Simulation summary

- ordered Al1.5Ga0.5Se3 in R3: MACE-MPA-0+D3(BJ) (machine-learned potential) c44 23.83 GPa, Voigt-Reuss-Hill Poisson ratio ν_VRH 0.327, longitudinal acoustic velocity (polycrystalline average) 4.801 km/s, polycrystalline transverse sound velocity 2.437 km/s, θD^el 297.5 K
- elemental sulfur in C2/m: PBE+D3(BJ) calculated density 3.116 g/cm^3, mean nearest-neighbor separation 2.357 Å, length of lattice vector a 6.322 Å, b-axis length 3.463 Å, unit-cell parameter c 4.694 Å, cell angle beta (conventional cell) 93.93 degrees; vs observed: S (orthorhombic, Fddd): density 2.09 g/cm³ (293 K)